DFT results

formula  space group  system  experiment  functional  remark  result
tetragonal Ga2 Ge1 S1  I-42d  -  -  BEEF-vdW  doubtful: the gap is so narrow that the bands may be inverted  conduction-band effective mass 0.03 m_0
tetragonal Ge1 Si1 Ta4  I422  constrained to the Hf4GeSi lattice  -  r2SCAN meta-GGA  -  DOS within ~0.2 eV of EF 0.558 states/eV per atom; polarization-averaged intraband plasma energy 3.468 eV; in-plane Drude plasma frequency 2.977 eV; ħω_p,c 4.283 eV; orientationally averaged ρλ figure of merit 18.06 10⁻¹⁶ Ω m²; ρλ perpendicular to the c-axis 22.64 10⁻¹⁶ Ω m²
cubic Li-Pd-Al compound Li2PdAl  F-43m  -  -  rev-vdW-DF2  -  calculated band gap Eg 0.00 eV
hexagonal calcium palladium arsenide (CaPdAs)  P-6m2  -  -  MS2  doubtful: it includes the strain energy of another functional's geometry  formation enthalpy -0.94 eV/atom
cubic VFeSb  -  +1.5% uniaxial deformation along [001], cell otherwise fixed  -  r2SCAN meta-GGA  -  energy difference ΔE with respect to the unstrained lattice 3.303 meV atom⁻¹; stress along the uniaxial loading direction (positive for tension) 4.439 GPa
rhombohedral mercury zinc telluride (HgZn4Te5)  R3m  -  -  r2SCAN meta-GGA  -  formation enthalpy -0.48 eV/atom
monoclinic strontium arsenide (SrAs3)  C2/m  -  -  DFT (PBEsol)  -  formation enthalpy -0.56 eV/atom
Ir4NbV3  I4/mmm  -  -  r2SCAN meta-GGA  -  formation enthalpy -0.53 eV/atom
wurtzite-kesterite Cu2ZnSiS4  -  -  Cu2ZnSiS4 (β): optical gap = 3.2 eV (powder, approximate, absorption edge of α/β mixture, diffuse reflectance)  DD-r2SCANH  -  calculated band gap Eg 3.27 eV
AgAu2InSb2  P-4m2  -  -  PET-OMat-S (machine-learned potential)  -  formation enthalpy -0.05 eV/atom
Au2Bi2O2SSe  P4mm  -  -  HSE06+D3(BJ)  -  calculated minimum direct energy gap 1.273 eV; reciprocal of the direction-averaged inverse hole effective mass 0.363 m_0
hexagonal C2 Sb1 Te1 Zr4  P-6m2  -  -  rev-vdW-DF2  -  DOS within ~0.2 eV of EF 0.397 states/eV per atom
Heusler TaRu2Al  -  -  -  HSE12s  doubtful  calculated minimum direct energy gap 0.935 eV
monoclinic rubidium tin magnesium telluride (Rb2SnMg2Te4)  C2/m  -  -  r2SCAN meta-GGA  doubtful  conduction-band effective mass 0.42 m_0
NiPdZn2As2  P-4m2  +1.5% uniaxial strain along [100]  -  DFT-LDA  -  DOS within ~0.2 eV of EF 0.342 states/eV per atom
tetragonal Ag1 Cd1 Cu1 Ge1 S4  I-4  -  -  PET-OMAD-S+D3(BJ) (machine-learned potential)  -  volume per atom 20.1 A^3/atom
orthorhombic Hg4 S1 Se4 Zn1  Imm2  constrained to the ZnCd4SSe4 lattice  -  DFT (PBEsol)  without LO-TO splitting  highest optical phonon frequency at Γ 263 cm^-1
SnGe  C2/m  -  -  r2SCAN meta-GGA  -  min. optical phonon freq. at Γ (imag. as negative) 44.93 cm^-1
trigonal Ge1 S1 Sn2 Te2  P3m1  under an applied pressure of 2 GPa  -  HSEsol  -  calculated band gap Eg 0.43 eV
hexagonal Cd3 Se1 Te2  P6_3mc  -  -  DFT (PBEsol)  -  volume per atom 32.1 A^3/atom
tetragonal Al4 N1 P1 Sb2  P-4m2  -  -  DFT-LDA  -  volume per atom 20.3 A^3/atom
tetragonal La-Ti-Ni compound LaTi2Ni  P4/mmm  -  -  PET-OMat-S (machine-learned potential)  -  min. optical phonon freq. at Γ (imag. as negative) 90.05 cm^-1
tetragonal Fe-In compound Fe8In  I4/mmm  -  -  PET-OMat-S (machine-learned potential)  -  min. optical phonon freq. at Γ (imag. as negative) 94.08 cm^-1
monoclinic Pb1 Se2 Te2 Zn3  Cm  -  -  PBEsol+D3(BJ)  -  calculated minimum direct energy gap 1.261 eV